Computed values

According to HSE06, LiNi2IO6 (R3) has a lowest zone-centre optic mode frequency (negative when imaginary) of 172.0 cm⁻¹.

At the PBEsol level, Zn2SnO4 (I-42m) (remark: doubtful) shows an ε_s of 8.7.

According to mBEEF, Ba2ScBiO6 (R-3) ((0001) in-plane biaxial strain of +1%) has a V/N of 15.2 Å³ per atom.

At the vdW-DF2 level, LaCuS2 (Pmma) shows an enthalpy of formation of -1.64 eV/atom.

At the PBEsol level, OsNi5 (Cmmm) shows a lowest zone-centre optic mode frequency (negative when imaginary) of 162.6 cm⁻¹.

According to SevenNet-0+D3(BJ) (machine-learned potential), Mg2CdO3 (P-3m1) has a V/N of 10.7 Å³ per atom.

According to DSH, InAl3Ga3P4Sb3 (Cm) has a computed E_g (direct) of 0.993 eV.

According to r²SCAN, Al4N3P (Cm) has an effective mass of electrons of 0.28 mₑ.